Q: What does LAK on r2SCAN geometries give for an O atom (bonded to 3 Ga at 1.82 to 1.91 Å) in a-InGaO (In:Ga = 1:5) (quenched sample no. 2, free of defects) (remark: such values missed their lab check; a learned potential made the glass)?
A: The nuclear quadrupole coupling constant C_Q of ¹⁷O is 6.20 MHz.

Task: estimate the HSE06 on r2SCAN geometries result for an O atom (bonded to 4 Ga; 2.84 Å from the defect) at interstitial H (charge -1; as a hydroxyl; nearest metals Ga at 2.6 Å, In at 2.7 Å, In at 2.8 Å, In at 2.9 Å and Zn at 2.9 Å) in a-InGaZnO (In:Ga:Zn = 1:4:1) (remark: such values missed their lab check; a learned potential made the glass; metals trap two of the electrons, and in HSE06 such forms are almost never as stable as charge +1; includes a lasting rearrangement of the glass).
Answer: nuclear quadrupole coupling constant C_Q of ¹⁷O 4.24 MHz